* Ba2MnO4 (I4/mmm): HSE03 (remark: not the ground state) magnetic moment 0.43 μB per atom
* CsVSe2 (C2/c): DFT-PBEsol magnetic moment 0.10 μB per atom
* Ca2MnBr6 (C2/m): HSE12s magnetic moment 0.56 μB per atom
* HfTi2VO8, (001) film, about 10 Å thick (on the ordered crystal's own axes): DFT-HSE06 magnetic moment 0.08 μB per atom
* (10-10) Sc3MnAl3Si2 surface (P-62m), t_film = 11.4 Å: DFT-HSE06 (remark: not the ground state) magnetic moment 0.34 μB per atom
* CrFe2Ni5 (I4/mmm): WC (remark: doubtful) magnetic moment 0.65 μB per atom
* CoPt3Ni3, (010) film, about 7 Å thick (on the ordered crystal's own axes), with Au for the outermost Pt: BLYP magnetic moment 0.68 μB per atom
* Ba2SrMnS4O2 (I4/mmm): DFT-PBEsol magnetic moment 0.10 μB per atom
* Fe7Co2 (P-3m1): vdW-DF2 magnetic moment 2.36 μB per atom
* CrPd4 (I4/m): DFT-r2SCAN (remark: not the ground state) magnetic moment 0.71 μB per atom
* (0001) terbium sesquioxide surface (P-3m1), t_film = 5.8 Å: DFT-HSE06 magnetic moment 2.40 μB per atom
* UCoAl (P-62m): DFT-r2SCAN (remark: doubtful) magnetic moment 0.54 μB per atom
* SbVS4 (C2/m), 2D slab, 1-layer slab: HSE03 magnetic moment 0.33 μB per atom
* (010) MnSbSe2Br surface (Pnma), t_film = 7.9 Å: DFT (LDA) (remark: not the ground state) magnetic moment 1.00 μB per atom
* TiAlBr6 (R-3): DFT-PBEsol magnetic moment 0.12 μB per atom
* (10-10) MnCoGe surface (P-62m), t_film = 15.8 Å: DFT-HSE06 magnetic moment 1.60 μB per atom